Computed values

Crystal & Symmetry & Theory & Occupation n_5s per In atom & Centre of gravity of the occupied In 5s states with respect to the top of the valence band [eV] & Occupation n_5p per In atom & Occupation n_3d per V atom & Centre of gravity of the occupied V 3d states with respect to the top of the valence band [eV] & Occupation n_3p per Cl atom \\
\hline
VIn$_{4}$Cl$_{6}$ & P4/mnc & r2SCAN+U+rVV10 & 1.8 & -2.82 & 0.9 & 3.6 & -0.99 & 5.4 \\